Calculated properties

At the harmonic transition-state theory on optB88-vdW//rev-vdW-DF2 level, the reaction MoO2I2* + B* → MoO2I* + BI* on Mo(321) (remark: the same calculation in rev-vdW-DF2 missed its lab check on barriers; only an estimate, as no saddle converged) shows a 200 °C forward rate constant per site at unit coverages, log10(k/s⁻¹) of -0.7, a 300 °C forward rate constant per site at unit coverages, log10(k/s⁻¹) of 1.8 and a 400 °C forward rate constant per site at unit coverages, log10(k/s⁻¹) of 3.5. At the harmonic transition-state theory on RPBE//rev-vdW-DF2 level, the reaction NH3* → NH2* + H* on Ru(0001) precovered with 0.6 cymene per nm² (1.59 nm² cell, cymene: p-cymene) shows a log10 of the rate constant of the forward reaction in s⁻¹ at 200 °C of 1.3, a log10 of the rate constant of the forward reaction in s⁻¹ at 300 °C of 3.3, a log10 of the rate constant of the forward reaction in s⁻¹ at 400 °C of 4.7 and a log10 of the site-normalized backward rate constant in s⁻¹ at unit coverages, 300 °C of 2.5.